Computed values

Crystal  System  Method  Remark  Shortest adsorbate–surface N–Ge distance [Å]  Largest Si-N bond length change upon adsorption [Å]  Largest C-N bond length change upon adsorption [Å]  Largest Si-C bond length change upon adsorption [Å]
SiMe3(NMe2) adsorbed on bare rutile GeO2(110)  coverage 0.93 per nm², intact  r2SCAN+rVV10  at best metastable, as a reacted form is lower in r2SCAN+rVV10  2.25  0.146  0.051  -0.018